First-principles data

At the r²SCAN level, Cs2AuAs (Cmcm) shows a bulk modulus K of 18 GPa.
At the PBEsol level, Ti₆Sn₂O (P3̄m1) shows a bulk modulus K of 139 GPa.
According to MACE-MPA-0 (machine-learned potential), CoPtNiCuAl₄ (I4mm) has a bulk modulus K of 165 GPa.
At the r²SCAN level, SiGe3C4 (Amm2) shows a bulk modulus K of 184 GPa.
At the PBEsol level, In₆As₅Sb (P4̄m2) shows a bulk modulus K of 53 GPa.
At the PET-MAD-S 1.6 (machine-learned potential) level, Be₃Zn₃Si₅GeAs₁₂ (P1) shows a bulk modulus K of 72 GPa.
According to PET-OMat-S (machine-learned potential), Cu₉Al₂In (Immm) has a bulk modulus K of 124 GPa.
At the MACE-MPA-0 (machine-learned potential) level, Pt12GaPbAl2 (I4/mmm) shows a bulk modulus K of 215 GPa.
According to SevenNet-l3i5 (machine-learned potential), Li₄ZrTiO₆ (C2) has a bulk modulus K of 109 GPa.
At the PET-MAD-S 1.6 (machine-learned potential) level, Au₄Ag₄GaSn (C2) shows a bulk modulus K of 90 GPa.
At the PBEsol level, Au₃Ag₄In₂ (C2/m) shows a bulk modulus K of 121 GPa.
At the SevenNet-l3i5 (machine-learned potential) level, Co2Pd3 (R-3m) shows a bulk modulus K of 158 GPa.
At the SG4 level, CdNb2O6 (Amm2) shows a bulk modulus K of 54 GPa.
According to PBEsol, Zn2InAsN4 (Pmn21) has a bulk modulus K of 159 GPa.
According to HSE06, CsTiTeSe (Cc) has a bulk modulus K of 12 GPa.
According to HSE06, MnAl₃ (Fmmm) (remark: doubtful) has a bulk modulus K of 74 GPa.
According to GFN1-xTB (tight binding), Bi₃Te₂Se₂ (C2/m) (remark: doubtful: it relaxed to a cell whose proportions differ from the given one's by over 8%) has a bulk modulus K of 58 GPa.
At the PET-OMat-S (machine-learned potential) level, Ta₃NbAu₈ (Immm) shows a bulk modulus K of 182 GPa.
According to r²SCAN, Mg₃Se₂S (Cm) has a bulk modulus K of 53 GPa.
According to r²SCAN+rVV10, AlSiTe (C2/m) has a bulk modulus K of 34 GPa.
At the PBEsol level, BaSn2Ge2 (I4/mmm) shows a bulk modulus K of 46 GPa.
According to GFN1-xTB (tight binding), Sn2Si4CGe5 (R3) has a bulk modulus K of 75 GPa.
According to rigid-ion Morse (force field), tetragonal BaTiO3 (P4mm) (remark: doubtful) has a bulk modulus K of 163 GPa. When it is measured, the bulk modulus is 177 GPa (tetragonal, 293 K, polycrystal average from single-crystal data).
At the SevenNet-0 (machine-learned potential) level, WInO4 (Cmmm) (remark: doubtful: it relaxed to a cell whose proportions differ from the given one's by over 8%) shows a bulk modulus K of 190 GPa.